Computed values

BLYP run on WNi2Si3 (Pmc21) finished: enthalpy of formation = -0.2 eV per atom
OFR2 run on TaRu3Ge2 (P4/mmm) (remark: doubtful: it includes the strain energy of another functional's geometry) finished: enthalpy of formation = -0.2 eV per atom
PET-OMat-S (machine-learned potential) run on Zr2Ti3RuN6 (C2/m) finished: enthalpy of formation = -1.4 eV per atom
r2SCAN meta-GGA run on V2MnPd8 (C2/m) finished: enthalpy of formation = -0.3 eV per atom
mBEEF run on RbAgHgTe2 (C2/m) (remark: doubtful: it includes the strain energy of another functional's geometry) finished: enthalpy of formation = -0.6 eV per atom
r2SCAN meta-GGA run on Ba2SnBi2 (Immm) finished: enthalpy of formation = -0.8 eV per atom
MACE-MPA-0 (machine-learned potential) run on Pt6Al8Si (R-3) finished: enthalpy of formation = -0.9 eV per atom
DFT (PBEsol) run on CsCuF3 (I4/mcm) finished: enthalpy of formation = -2.1 eV per atom
PET-OMat-S (machine-learned potential) run on Hf3FeRh2 (P4/mmm) finished: enthalpy of formation = -0.7 eV per atom
MS2 run on ZrTiGe (Ima2) (remark: doubtful: it includes the strain energy of another functional's geometry) finished: enthalpy of formation = -0.7 eV per atom
HSE06 hybrid DFT run on Pd7Cu4In (P-1) (remark: doubtful: it includes the strain energy of another functional's geometry) finished: enthalpy of formation = -0.3 eV per atom
PET-OMat-S+D3(BJ) (machine-learned potential) run on TiSn3S3Se5 (Pm), sheet, 1 layer finished: enthalpy of formation = -0.5 eV per atom